crystal & symmetry & theory & result \\
\hline
CaMnSiO4 & Cmcm & r²SCAN+U & ⟨q_Bader⟩(Ca) 1.62 e; ⟨q_Bader⟩(Mn) 1.50 e; ⟨q_Bader⟩(Si) 3.30 e; ⟨q_Bader⟩(O) -1.60 e \\
Sc11Pd4Al9 & Cmmm & DFT (r2SCAN) & ⟨q_Bader⟩(Sc) 1.43 e; ⟨q_Bader⟩(Pd) -1.99 e; ⟨q_Bader⟩(Al) -0.86 e \\
K2Ag2SnS4 & P2/c & r²SCAN+rVV10 & ⟨q_Bader⟩(K) 0.83 e; ⟨q_Bader⟩(Ag) 0.34 e; ⟨q_Bader⟩(Sn) 1.56 e; ⟨q_Bader⟩(S) -0.98 e \\
orthorhombic CsPbBr3 & Pnma & r²SCAN+rVV10 & ⟨q_Bader⟩(Cs) 0.84 e; ⟨q_Bader⟩(Pb) 1.18 e; ⟨q_Bader⟩(Br) -0.68 e \\